r2SCAN+rVV10 with HSE06 band edges gives the Ir(111)/polar orthorhombic hafnia-type ZrO₂(110) interface an Ec − EF at the interface of 2.63 eV.
r2SCAN+rVV10 with HSE06 band edges predicts that hexagonal ZnS(0001)A [4H polytype] contacted by Sc₅Si₃(0001) (remark: this method failed a lab check: a barrier's change between two metals on one substrate) has an Ec − EF at the interface of 1.07 eV and an EF − Ev at the interface of 2.37 eV.